hexagonal IrY6Si2 in P-62m, hexagonal was studied in r2SCAN, where its electrons per atom (filled shells, Y 4d) equals 2.0, its band centre from the Fermi level (filled shells, Y 4d) equals -1.88 eV, its electrons per atom (filled shells, Ir 5d) equals 8.0, its band centre from the Fermi level (filled shells, Ir 5d) equals -2.79 eV, its electrons per atom (filled shells, Si 3p) equals 3.3 and its band centre from the Fermi level (filled shells, Si 3p) equals -2.18 eV. trigonal CuEuTeO6 in P-31c, trigonal was studied in r2SCAN, where its electrons per atom (filled shells, Te 5s) equals 0.7, its band centre from the valence band top (filled shells, Te 5s) equals -9.38 eV, its electrons per atom (filled shells, Te 5p) equals 1.2, its band centre from the valence band top (filled shells, Te 5p) equals -5.51 eV, its electrons per atom (filled shells, O 2p) equals 4.9 and its band centre from the valence band top (filled shells, O 2p) equals -2.71 eV. Within r2SCAN, hexagonal Bi2RuTi6 in P-62m, hexagonal is found to have an electrons per atom (filled shells, Bi 6p) of 3.8 and a band centre from the Fermi level (filled shells, Bi 6p) of -3.79 eV. Within r2SCAN, monoclinic GaNi4Mn in C2/m, monoclinic is found to have an electrons per atom (filled shells, Mn 3d) of 5.6, a band centre from the Fermi level (filled shells, Mn 3d) of -2.86 eV, an electrons per atom (filled shells, Ni 3d) of 8.9, a band centre from the Fermi level (filled shells, Ni 3d) of -1.84 eV, an electrons per atom (filled shells, Ga 4s) of 1.3 and a band centre from the Fermi level (filled shells, Ga 4s) of -7.80 eV. Within r2SCAN, NiAs-type BiNi in P6_3/mmc, hexagonal is found to have an electrons per atom (filled shells, Ni 3d) of 8.9, a band centre from the Fermi level (filled shells, Ni 3d) of -1.82 eV, an electrons per atom (filled shells, Bi 6s) of 1.8, a band centre from the Fermi level (filled shells, Bi 6s) of -11.30 eV, an electrons per atom (filled shells, Bi 6p) of 3.3 and a band centre from the Fermi level (filled shells, Bi 6p) of -3.60 eV. hexagonal Ti4GaC2Bi in P-6m2, hexagonal was studied in r2SCAN, where its electrons per atom (filled shells, C 2p) equals 3.4, its band centre from the Fermi level (filled shells, C 2p) equals -3.68 eV, its electrons per atom (filled shells, Bi 6s) equals 1.7, its band centre from the Fermi level (filled shells, Bi 6s) equals -12.10 eV and its electrons per atom (filled shells, Bi 6p) equals 3.5. C18H15FO in Pc was studied in r²SCAN+rVV10, where its electrons per atom (filled shells, C 2p) equals 2.8, its band centre from the valence band top (filled shells, C 2p) equals -4.40 eV, its electrons per atom (filled shells, H 1s) equals 0.7, its band centre from the valence band top (filled shells, H 1s) equals -5.37 eV, its electrons per atom (filled shells, O 2p) equals 4.4 and its band centre from the valence band top (filled shells, O 2p) equals -3.43 eV. Within r2SCAN, V4Mo2Cr3 in P-3m1 is found to have an electrons per atom (filled shells, V 3d) of 3.9, a band centre from the Fermi level (filled shells, V 3d) of -1.61 eV, an electrons per atom (filled shells, Mo 4d) of 5.5, a band centre from the Fermi level (filled shells, Mo 4d) of -2.22 eV, an electrons per atom (filled shells, Cr 3d) of 5.1 and a band centre from the Fermi level (filled shells, Cr 3d) of -1.78 eV.